DFT results

Task: estimate the transition-state theory on HSE06-D3(BJ)//r²SCAN+rVV10 result for the reaction Ru(PhEt)(Et-chd) → Ru(PhEt)* + Et-chd (Ru(PhEt)(Et-chd) = (1-ethyl-1,4-cyclohexadiene)(ethylbenzene)ruthenium) on methyl-functionalized amorphous SiO<sub>2</sub> (model of SiOCH) with 2.8 Si-CH<sub>3</sub>/nm² and 1.4 OH/nm² (at a gas pressure of 10 Pa, in a 1.45 nm² simulation cell) (remark: r2SCAN+rVV10 missed its lab check on sticking probabilities; a lower path may exist; an upper limit; from a constrained structure, not a true saddle; one patch of a glass that a learned potential made; the slab may have a lower form; with estimated vibrations).
Answer: activation energy of the reaction from the adsorbed state, from the local Arrhenius slope at 250 °C 1.81 eV, log10 of the rate constant from the adsorbed state in s⁻¹ at 250 °C -5.4 and log10 of the reactive uptake coefficient at 250 °C -15.3